First-principles data

Q: What does DFT-HSE06 give for a substitutional Tl dopant in Si?
A: The nearest-neighbour distance dNN of Tl (neighbour: Si), charge 0 is 2.51 Å, the Δr(Tl) from the lattice site, q = 0 is 0.09 Å, the nearest-neighbour distance dNN of Tl (neighbour: Si), charge -1 is 2.50 Å and the Δr(Tl) from the lattice site, q = -1 is 0.03 Å.